{"compound": "the gas-phase reaction AsH2(iPr) → AsH2 + iPr", "method": "a collision-limit estimate on PBE0-D3(BJ)", "remark": "not checked against measurements", "upper limit of log10 k∞ (k∞ in s⁻¹) at 200 °C": -7.0, "upper limit of log10 k∞ (k∞ in s⁻¹) at 300 °C": -2.5, "upper limit of log10 k∞ (k∞ in s⁻¹) at 400 °C": 0.6}